Simulation summary

When a ZrSSe-on-SnSe₂ heterobilayer at a fractional upper-layer shift of 5/6 of the long unit-cell diagonal from the AbC CaB registry, ZrSSe ordered Se-Zr-S bottom to top (sites lettered from the bottom, anions upper-case, strained to a shared lattice, AbC AbC at 1/3) is calculated with r2SCAN+rVV10 (remark: not checked against measurements), the total energy referenced to the AbC AbC stacking order is 54.02 meV per unit cell, the vertical distance between the nearest atomic planes of adjacent layers is 3.511 Å and the potential step ΔV (upper minus lower vacuum) is 19.9 mV.